First-principles data

Within DFT (PBE), a sheet of HfZrN2I2 (remark: doubtful) is found to have an EA of 4.08 eV.

Within DFT (PBE), WMoGeSi3 in Cm (+3% biaxial strain in the (001) plane) is found to have a N(E) within ~0.2 eV of E_F of 0.184 states/eV per atom, an energy relative to the unstrained structure of 33.97 meV per atom and a mean biaxial stress (tension positive) of 11.84 GPa.

Within DFT (PBE), PbGe7 in Pmm2 is found to have a volume per atom of 26.3 Å^3/atom.

Within DFT-LDA, AuCuSn2 in P-3m1 is found to have a N(E) within ~0.2 eV of E_F of 0.335 states/eV per atom and a ⟨v_F⟩ of 11.18 10⁵ m/s.